Calculated properties

[PBEsol ΔSCF on HSE06 geometries] Al2O3-covered, cation-terminated In0.5Ga0.5As(001), Ga atom (bonded to 1 O at 1.84 Å, 1 F at 1.87 Å and 2 As at 2.45 to 2.54 Å; bonded to the added F; 0.6 Å into the In0.5Ga0.5As from the interface) at a Ga dangling bond (backed by two As and one O) with added F (charge 0; at the interface) in a stack (remark: atoms' shifts narrowly missed their lab check; one small model of the interface; the alloy is an ordered stand-in): core-level Ga 2p binding-energy shift (relative to the mean line inside the In0.5Ga0.5As without the defect) = -0.03 eV, initial-state part of the Ga 2p shift (relative to the mean line inside the In0.5Ga0.5As without the defect) = -0.72 eV, final-state (screening) part of the Ga 2p shift (relative to the mean line inside the In0.5Ga0.5As without the defect) = 0.69 eV
[DD-PBE0 on HSE06 geometries] monoclinic HfO2 [P21/c], Al on Hf's site next to La on Hf's site, charge -1, spin 1/2, about C1 symmetry, nucleus: Hf with 7 O at 2.02 to 2.32 Å, 2.13 Å from the atom with the most spin (remark: this charge is never the stable one; the isotropic part lacks core polarization): isotropic ¹⁷⁷Hf hyperfine coupling a = -22.6 MHz, axial ¹⁷⁷Hf hyperfine coupling b (A∥ = a + 2b) = -0.70 MHz
[r2SCAN] rhombohedral Ga2O3 [#167], (0001) cleavage, corundum-type, cut across the 0.60 Å interlayer gap, Ga/Ga terminations (remark: on a k-mesh that may miss the band edges): calculated band gap (at a rigid opening of 1.05 Å) = 1.70 eV, calculated band gap (at a rigid opening of 1.4 Å) = 1.14 eV, calculated band gap (at a rigid opening of 1.9 Å) = 0.66 eV, calculated band gap (at a rigid opening of 2.6 Å) = 0.39 eV, calculated band gap (at a rigid opening of 3.6 Å) = 0.39 eV
[HSE06] Pr-substituted polar orthorhombic Hf0.5Zr0.5O2 with Pr on 6.25% of cation sites and 1.56% of the O sites vacant to compensate it, cell and ions relaxed to zero stress, single Hf15Zr15Pr2O63 SQS cell (remark: not checked against measurements): Hill bulk modulus = 199 GPa, Hill shear modulus = 101 GPa
[r2SCAN+rVV10] amorphous InGaZnO4 with a surface OH density of 6.9 nm⁻², band of the antisymmetric deformation of CH3 bonded to C (2 modes per cell) at the reacting site after the step O-H* + ZnEt2 → O-ZnEt* + C2H6, 1.2 nm² supercell (remark: such values missed their lab check in r2SCAN+rVV10; one small patch, and a learned potential made the glass; noisy force constants; the product may have lower forms): harmonic wavenumber (intensity-weighted mean) = 1486 cm-1, harmonic wavenumber with D in place of H = 1071 cm-1
[r2SCAN] hexagonal GaN, Be-F pair (Be_Ga–F_i), charge-state-specific ground-state geometry (remark: not checked against measurements): lowest principal value of the elastic dipole (positive if it expands the crystal) (charge -1, Fermi level at the valence band top) = -2.6 eV, middle principal value of the elastic dipole (positive if it expands the crystal) (charge -1, Fermi level at the valence band top) = -0.8 eV, highest principal value of the elastic dipole (positive if it expands the crystal) (charge -1, Fermi level at the valence band top) = 19.1 eV
[B3LYP-D4/C-PCM] initial intermediate of the aqueous cleavage of the Hf-O bond in Hf(OH)F2-OHf(OH)3, a cluster model for HfO2, by H2O2 with its O-O bond intact, 3 further explicit waters, etchant at 1 mol/L, a path on which the metal first binds the new group; at this point: with the bond whole and a new group other than water on the metal: Hf-O distance (bond to the leaving group) = 2.165 Å
[harmonic transition-state theory on optB88-vdW//rev-vdW-DF2] MoSi2(110) surface step SiHN(CH3)2(a) → SiN(CH3)2(a) + H(a) (tetragonal phase, Mo/Si-terminated) (remark: the same calculation in rev-vdW-DF2 missed its lab check on barriers): log10 of the forward rate constant in s⁻¹ (200 °C) = 13.0, log10 of the forward rate constant in s⁻¹ (300 °C) = 13.1, log10 of the forward rate constant in s⁻¹ (400 °C) = 13.1, log10 of the backward rate constant in s⁻¹ (300 °C, per site at unit coverages) = 12.9
[r2SCAN ΔSCF on r2SCAN+rVV10 geometries] pristine C54 TiSi2(001), C atom (bonded to H and 2 C, and to Ti of the surface; one of 4 alike) of intact adsorbed HfCp(NMe2)3, adsorption density 0.64 nm⁻² (remark: its lab check passed, but had no case like this; the thin slab distorts; the surface is metastable, as it has a lower form; partly dissociated, with a bond stretched by over 18%; at best metastable, as a reacted form is lower): core-level C 1s binding energy (from the Fermi level, calibrated to one measured line) = 284.55 eV
[transition-state theory on PBEsol with r2SCAN+rVV10's prefactor] S monomer on Nb(110) (remark: the same calculation in r2SCAN+rVV10 missed its lab check on barriers): rate per path of hopping in the easiest direction (25 °C) = 22 s⁻¹, rate per path of hopping in the easiest direction (100 °C) = 3900 s⁻¹, rate per path of hopping in the easiest direction (250 °C) = 1.4e+06 s⁻¹, rate per path of hopping in the easiest direction (400 °C) = 3.6e+07 s⁻¹
[PBE0-D3(BJ) on r2SCAN+rVV10 geometries] Zn2SiO4 with an amorphous structure, reaction Si-O + H2 → Si-H + H-O of one molecule with one Si-O bond, single site picked for low TS energy, d(Si–O) = 1.6 Å, attacked Si coordination 4 O, leaving O coordination 1 Si + 1 Zn, ∠Si–O–Zn = 109° (remark: barely checked against measurements; a learned potential made the glass; probably about 0.2 eV too low, to judge by coupled cluster on molecules; the search is unsure in glasses with a metal; reducing the cations instead may be far more favourable; the highest of 2 saddles; includes the molecule's move from another atom, where it may react more easily; a higher saddle may lie on the way): activation barrier (from the molecule's lowest state beside the bond) = 1.23 eV
[TASK on r2SCAN+rVV10 geometries] TaC/Hf0.5Zr0.5O2/TaC capacitor (polar Pca2_1 (001) film, (110) electrodes, short-circuited), NaCl-type TaC strained onto a cation-ordered film of 8 cation planes, sharp-interface monodomain model, polarization relative to the cubic CaF₂-type structure (remark: the same calculation in HSE06 missed its lab check): electron barrier (interface that the polarization points away from) = 2.28 eV, electron barrier (interface that the polarization points toward) = 1.01 eV, hole barrier (interface that the polarization points away from) = 3.02 eV, hole barrier (interface that the polarization points toward) = 4.29 eV
[ωB97M-V//r2SCAN+rVV10] SrF2(111), reaction Sr* + CO(g) → Sr(CO)* at a top Sr atom (originally bonded to 7 F), 1.29 nm² cell (remark: not checked against measurements): reaction energy of the ligand's uptake = -0.21 eV
[DD-PBE0 on HSE06 geometries] cubic MgO [#225], Ti-H pair (Ti_Mg–H_i), charge 0, spin 1/2, about Cs symmetry, nucleus: Ti with 1 H at 1.62 Å and 6 O at 2.15 to 2.18 Å, part of the defect and with the most spin: net spin on the atom (in its Voronoi cell) = 0.902 electrons
[optB86b-vdW on r2SCAN geometries] NbAl3 [I4/mmm], dissolved Cu, rich limits set by the pure elements or spontaneous vacancies, ignoring other compounds (remark: the same calculation in r2SCAN missed its lab check): equilibrium activation energy of diffusion by Al vacancies, from its most stable site (Nb-rich) = 3.18 eV, equilibrium activation energy of diffusion by Al vacancies, from its most stable site (Al-rich) = 3.76 eV
[PBEsol] Ir [Fm-3m], solute Al on the (111) surface, unreconstructed, with the B step (close-packed, with a triangular microfacet), on the vicinal (332) surface with terraces 12.5 Å wide, one Al per 8.1 Å of step, with Al in place of a top-layer Ir atom in the terrace's middle: height above the unrelaxed terrace = 0.05 Å, shortest Al-Ir distance = 2.71 Å
[BEEF-vdW on rescaled rev-vdW-DF2 geometries] atomic H on the Ti(0001) surface, 1.9 H atoms/nm², most stable site (remark: the same calculation in rev-vdW-DF2 missed its lab check on pure metals; magnetic, but relaxed without spin): adsorption energy (H taken from gaseous ½ H2, negative if exothermic) = -0.98 eV
[RPBE at r2SCAN's lattice] tetragonal O3SrTi [#140], vacancy-H pair (Vac_Ti–H_i), charge -3, C1 but nearly Cs symmetry, local vibrational mode: the only one, mainly a stretch of O-H (remark: the perfect host has unstable modes in r2SCAN): harmonic wavenumber = 3537 cm-1
[r2SCAN+rVV10] TiSi2O6 with an amorphous structure, one CO molecule, site of lowest insertion energy in one supercell, nearest atom of the unperturbed glass 2.62 Å from its center, tightest contact C–Ti 2.60 Å, thermal motion neglected (remark: a learned potential made the glass; bonds of the glass change; counted from a lower form of the glass): Bader charge of the molecule = 0.00 e, bond length in the molecule = 1.133 Å, largest displacement of an atom of the glass = 0.55 Å, strain energy of the glass = 0.17 eV
[r2SCAN-D4//ωB97X-D3(BJ)] homogeneous gas reaction in which Pt(CH2CHCH2)2 and Si2H6 swap ligands to yield PtH(CH2CHCH2) and CH2CHCH2SiH2SiH3 (remark: not checked against measurements; a lower saddle may exist): transition-state enthalpy at 298 K (relative to the separated reactants, singlet path, step 2 of 2) = 49.6 kJ/mol
[r2SCAN-D4//ωB97X-D3(BJ)] gas-phase ligand exchange TiH(N(CH3)2)2Cl + SiH4 → TiH2(N(CH3)2)2 + SiH3Cl (remark: not checked against measurements): reaction enthalpy at 298 K = 141.8 kJ/mol
[PBEsol ΔSCF on r2SCAN+rVV10 geometries] OH-terminated m-ZrO2(-111) (4.5 bridging OH nm⁻²), surface O atom (bonded to 2 H and Zr; donating an H bond to I; 1.0 Å above the adsorbate-free surface's top heavy atom) beside reacted HI (split into I (on Zr) and H (on O)), adsorption density 0.75 nm⁻² (remark: its lab check passed, but had no case like this; other products may be lower): core-level O 1s binding energy (from the vacuum level of the adsorbate-free surface, calibrated to one measured line) = 538.20 eV, core-level O 1s binding-energy shift (relative to the substrate's own line) = 3.37 eV
[r2SCAN] H_i defect in amorphous Al-Sn-Zn oxide, cation ratio Al:Sn:Zn = 1:2:4, q = -1, hydroxyl site: O coordinated by Zn (2.03 Å), Zn (2.07 Å), Sn (2.22 Å), next O 1.72 Å away from H (remark: a learned potential made the glass; this method's wavenumbers just missed their lab check): harmonic O-H stretch wavenumber = 3048 cm-1, O-H bond length = 1.000 Å, Bader charge of H = 0.64 e
[r2SCAN ΔSCF on HSE06 geometries] (11-20) 4H-SiC with a nitrided SiO2 dielectric, O atom (bonded to 2 Si at 1.64 Å with an angle of 122°; 6.2 Å from the defect's centre; 3.8 Å into the amorphous SiO2 from the interface) at interstitial H (charge +1; 0.1 Å into the amorphous SiO2 from the interface) in a stack (remark: atoms' shifts narrowly missed their lab check; one small model of the interface): core-level O 1s binding-energy shift (relative to the mean line inside the amorphous SiO2 without the defect) = 0.46 eV